Simulation summary

1. ClF3 adsorbed on bare Ru(0001), coverage 0.99 per nm², reacted: split into Cl (on Ru) and 3 × F (on Ru), 3 Cl-F bonds opened: rev-vdW-DF2 shortest bond from adsorbate Cl to surface Ru 2.46 Å